ferroelectric Pca2_1 ZrO2(001) film sandwiched between W(110) electrodes under short-circuit conditions, 8 cation planes thick, bcc W strained to fit the film, abrupt single-domain model, polarization counted from cubic fluorite, with 1/2 O added for each outermost cation at its top interface, at the top electrode | r2SCAN+rVV10 (remark: this method missed its lab check; includes any change in the interface's bonding) | Φ_n(P away from electrode) − Φ_n(P toward electrode) 0.26 eV | λ_eff of the electrode/film interface 0.021 angstrom
a shorted capacitor of polar (Pca21) Hf0.5Zr0.5O2 (111) between Rh(111) electrodes, 6 cation planes thick, ordered alloy, fcc Rh strained to fit the film, abrupt single-domain model, polarization counted from cubic fluorite, with 1/2 O removed for each outermost cation at its top interface, at the bottom electrode | r2SCAN+rVV10 (remark: this method missed its lab check; includes any change in the interface's bonding) | Φ_n(P away from electrode) − Φ_n(P toward electrode) -0.16 eV | λ_eff of the electrode/film interface -0.021 angstrom